Cs2Se5 (P212121) by r2SCAN+rVV10 → electron effective mass mn* (density of states) 1.8 m0, effective conduction band density of states (300 K) 5.8e+19 cm^-3, energy separation to the next conduction band 0.10 eV, effective mass (holes) 3.3 m0, DOS effective mass m*_DOS (holes) 3.6 m0, hole effective density of states (Nv) at 300 K 1.7e+20 cm^-3
Y2Rh4Pt2B (I4/mmm) by r²SCAN → unscreened plasma frequency 4.63 eV, rms Fermi velocity ⟨v_F²⟩^(1/2) 3.86 ×10⁵ m/s, figure of merit ρ0λ 9.61 ×10⁻¹⁶ Ω m², min. plasma freq. 4.52 eV, highest plasma frequency ωp in any direction 4.68 eV, resistivity–mean free path product along the best axis 9.34 ×10⁻¹⁶ Ω m²
cadmium antimonide (Pbca) by HSE06 → computed Eg 0.5 eV; vs measured: band gap 0.5 eV
Al2MoTi8 (C2/m) by r²SCAN → worst-axis ρ0λ 42.0 ×10⁻¹⁶ Ω m²